Task: estimate the PBEsol (partly with r2SCAN force constants) + T-matrix and Boltzmann transport result for Er_Si in zinc blende carborundum (defects of charge -1 at 1 × 10²⁰ cm⁻³, no scattering by free electrons or holes) (remark: the same calculation in r2SCAN missed its lab check on dopants that give free carriers; the defect's scattering is probably a little low; from a small supercell, whose images affect the defect strongly).
Answer: lattice thermal conductivity at 300 K (free paths limited by boundaries to 20 nm) 29.8 W/(m K), lattice thermal conductivity at 300 K (free paths limited by boundaries to 100 nm) 64.4 W/(m K) and lattice thermal conductivity at 300 K (free paths limited by boundaries to 1000 nm) 96.4 W/(m K)

Task: estimate the r2SCAN + T-matrix and Boltzmann transport result for Co_Al in alpha-aluminium oxide (neutral defects, 1 × 10²⁰ cm⁻³, directionally averaged) (remark: this method missed its lab check).
Answer: lattice thermal conductivity at 300 K (with only the defect's mass change) 36.0 W/(m K) and lattice thermal conductivity at 300 K (with only the defect's force-constant change) 38.3 W/(m K)

Q: What does HSE06 (partly with r2SCAN force constants) + T-matrix and Boltzmann transport give for Se_C in carbon (#227) (defects of charge +2 at 1 × 10²⁰ cm⁻³, no scattering by free electrons or holes) (remark: the same calculation in r2SCAN missed its lab check on dopants that give free carriers; from a small supercell, whose images affect the defect strongly)?
A: The lattice thermal conductivity at 300 K (free paths limited by boundaries to 20 nm) is 64.9 W/(m K), the lattice thermal conductivity at 300 K (free paths limited by boundaries to 100 nm) is 177 W/(m K) and the lattice thermal conductivity at 300 K (free paths limited by boundaries to 1000 nm) is 339 W/(m K).